{"compound": "MoFe2Pt3 intermetallic", "space_group": "No. 123", "system": "(110) facet, 3.8 Å thin film", "method": "HSE", "remark": "doubtful: it includes the strain energy of another functional's geometry", "surface energy [J/m2]": 2.23}
{"compound": "MoRh intermetallic", "space_group": "No. 123", "system": "(110) facet, 5.8 Å thin film", "method": "r²SCAN", "surface energy [J/m2]": 3.15}
{"compound": "MgZr2Pt", "space_group": "P4mm", "system": "(110) surface, 11.7 Å film", "method": "GGA-PBEsol", "surface energy [J/m2]": 1.58}
{"compound": "NbAu4Ag", "space_group": "P4/mmm", "system": "(110) surface, 8.1 Å film", "method": "LDA", "remark": "doubtful: it includes the strain energy of another functional's geometry", "surface energy [J/m2]": 1.78}